Q: What does PBEsol+D3 give for zinc-blende CdTe in F-43m (-0.5% biaxial strain in the (110) plane)?
A: The directionally averaged hole effective mass (harmonic mean) is 0.128 m0.
As measured, unstrained CdTe (F-43m) has a hole mass of 0.72 m_e.

Q: What does DFT (PBE) give for K2BrCl in P4/mmm?
A: The directionally averaged hole effective mass (harmonic mean) is 1.534 m0 and the ΔH_mix relative to KCl (Fm-3m) and KBr (Fm-3m) is 8.838 meV atom⁻¹.

Q: What does DFT-LDA give for NaNO2 in Imm2 (+1% biaxial strain in the (010) plane) (remark: doubtful)?
A: The directionally averaged hole effective mass (harmonic mean) is 7.976 m0.

Task: estimate the optB88-vdW result for NaNbS2 in P63/mmc (-1.5% uniaxial strain along [0001]).
Answer: directionally averaged hole effective mass (harmonic mean) 0.628 m0

Q: What does DFT-LDA give for Cs3Br2Cl in P-3m1?
A: The directionally averaged hole effective mass (harmonic mean) is 0.974 m0, the modulus of rigidity (Hill average) is 12.42 GPa, the Young's modulus (Voigt–Reuss–Hill average) is 31.44 GPa, the ω_max(Γ) of the simulation cell is 104.8 1/cm, the ΔH_mix relative to CsCl (Pm-3m) and CsBr (Pm-3m) is 7.078 meV atom⁻¹ and the Poisson's ratio (Hill) is 0.266.

Q: What does DFT-LDA give for rock-salt LiCl?
A: The directionally averaged hole effective mass (harmonic mean) is 1.197 m0.

Q: What does DFT (PBEsol) give for zinc-blende BeTe (-2% uniaxial strain along [111])?
A: The directionally averaged hole effective mass (harmonic mean) is 0.279 m0, the modulus of rigidity (Hill average) is 41.98 GPa, the Young's modulus (Voigt–Reuss–Hill average) is 103.4 GPa, the ΔE vs. the undeformed cell is 3.547 meV atom⁻¹ and the longitudinal stress in uniaxial tension (+) or compression (−) is -2.449 GPa.

Task: estimate the PBEsol+D3 result for Al3PAsSb in Imm2.
Answer: directionally averaged hole effective mass (harmonic mean) 0.241 m0